SnAuEu (space group Imm2) by r²SCAN -> max. atomic-sphere spin moment ms 6.85 Bohr magnetons
AlPd12V3 (space group P4/mmm) by r²SCAN -> max. atomic-sphere spin moment ms 1.90 Bohr magnetons
Cu2FeAl (space group P4/mmm) by r²SCAN -> max. atomic-sphere spin moment ms 2.47 Bohr magnetons
Np2KCs2O7 (space group P-1) by r²SCAN+U -> max. atomic-sphere spin moment ms 1.66 Bohr magnetons